Simulation summary

rev-vdW-DF2 predicts that interstitial hydrogen just below the ruthenium (10$\bar{1}$1) surface (1.5 × 10¹⁴ H atoms/cm², most stable position down to a depth of 2.15 Å) has a Δz of H from the topmost clean-surface atoms (positive outward) of -2.10 angstrom, a nearest H–Ru separation of 1.88 angstrom and a Bader net atomic charge Q(H) of -0.15 e.
rev-vdW-DF2 predicts that H in place of one Si atom in the top plane of the Si-terminated IrSi(011) surface (axes b < a < c, H sits at the side of the vacancy, whose formation is included) has a Δz of H from the topmost clean-surface atoms (positive outward) of 0.58 angstrom, a H offset from the lattice site of 2.14 angstrom, a nearest H–Ir separation of 1.61 angstrom, a Bader net atomic charge Q(H) of -0.07 e and a maximum host-atom displacement of 0.25 angstrom.